First-principles data

With HSE06 (partly with r²SCAN force constants) + T-matrix and Boltzmann transport, we obtain for a Zr-on-Ga substitution in zinc-blende GaAs (charge +1, no free-carrier scattering, 1e20 defects/cm³) (remark: the same calculation in r2SCAN missed its lab check on dopants that give free carriers; the defect's scattering is probably a little low; from a small supercell, whose images affect the defect strongly) a thermal conductivity (lattice part, 200 K) of 34.6 W/(m·K), a thermal conductivity (lattice part, 400 K) of 20.1 W/(m·K) and a thermal conductivity (lattice part, 600 K) of 14.2 W/(m·K). With r²SCAN ΔSCF on r²SCAN+rVV10 geometries, we obtain for a C atom (bonded to H, 2 C and Zr; one of 5 alike) of intact adsorbed ZrCp(NMe2)3 on bare (100)-oriented silicon surface with asymmetric dimers in a primitive (2×2) pattern (coverage 0.85 per nm²) (remark: its lab check passed, but had no case like this; partly dissociated, with a bond stretched by over 18%; less sure, as electrons probably drifted into a level that the hole pulls down) a C 1s binding energy (referenced to the vacuum level of the adsorbate-free surface, calibrated to one measured line) of 290.31 eV. With r²SCAN+rVV10, we obtain for hydroxylated wurtzite ZnO(0001) with 5.6 bridging OH per nm², after adsorbing 0.9 HF per nm² (1.08 nm² cell) (remark: a rebuilt layer, which a real surface needn't reach; from a provisional projection; the polar slab has an unscreened field) an average F–Zn ICOHP of added F bonded to 3 Zn of -0.97 eV and an ICOBI-derived mean bond order of F–Zn bonds formed by added F having 3 Zn in the first coordination shell of 0.12. Calculations on sulfur ad-atom on a single freestanding sheet of 2H-phase WSe₂ with rev-vdW-DF2 (remark: the same atoms are lower as another defect; such values missed their lab check) yield an ε(0/-) − E_v of 1.84 eV, an E_c − ε(0/-) of -0.24 eV and an ε(0/-1) vs. vacuum of -3.47 eV.